Simulation summary

Q: What does r²SCAN+rVV10 give for AcS4Sr2Tl [P2/m]?
A: The closest Sr–S contact distance is 2.95 Å, the closest Ac–S contact distance is 2.99 Å and the closest Tl–S contact distance is 3.12 Å.

Q: What does DFT-r2SCAN give for Mg3Sr4Zn2 [C2/m]?
A: The bulk modulus B is 21 GPa.